Calculated properties

Task: estimate the r²SCAN with HSE06 band edges result for the Mo(Nb) defect in trigonal lithium metaniobate (remark: a charge may not be stable; such peaks were too low in GaN).
Answer: PL band maximum ħω_max for radiative capture of a VBM hole in charge state 0 2.73 eV

Task: estimate the r²SCAN with HSE06 band edges result for the C(i) defect in sphalerite zinc monoselenide (remark: a lower state may be missing; such peaks were too low in GaN).
Answer: luminescence band maximum for radiative capture of an electron by the defect with charge +1 1.00 eV

Q: What does r²SCAN with HSE06 band edges give for the Pd(Ga) defect in α-gallium sesquioxide (remark: such peaks were too low in GaN)?
A: The PL band maximum ħω_max for radiative capture of a VBM hole in charge state 0 is 1.90 eV.

Q: What does r²SCAN with HSE06 band edges give for interstitial Cr in Si2ON2 (Cmc21) (remark: a lower state may be missing; an unsure finite-size correction; such peaks were too low in GaN)?
A: The luminescence band maximum for radiative capture of an electron by the defect with charge +2 is 2.99 eV.

Task: estimate the r²SCAN with HSE06 band edges result for the Ir(Y) defect in cubic yttrium sesquioxide (on the 8a site with 6 O neighbours at a mean 2.28 Å) (remark: such peaks were too low in GaN).
Answer: luminescence band maximum for radiative capture of an electron by the defect with charge +1 2.21 eV

Q: What does r²SCAN with HSE06 band edges give for the Fe(i) defect in tetragonal GeSi3 (P-4m2) (an ordered alloy) (remark: a lower state may be missing; such peaks were too low in GaN; this method missed its lab check on levels)?
A: The luminescence band maximum for radiative capture of an electron by the defect with charge +1 is 0.47 eV.

Q: What does r²SCAN+rVV10 with HSE06 band edges give for the Al(i) defect in orthorhombic GeAsSe (Pnna) (remark: a lower state may be missing; an unsure finite-size correction; such peaks were too low in GaN)?
A: The PL band maximum ħω_max for radiative capture of a VBM hole in charge state +2 is 1.17 eV.

Q: What does r²SCAN with HSE06 band edges give for the Bi(Zr) defect in polar orthorhombic zirconium(IV) oxide (remark: such peaks were too low in GaN; this method missed its lab check on levels)?
A: The luminescence band maximum for radiative capture of an electron by the defect with charge +1 is 2.49 eV.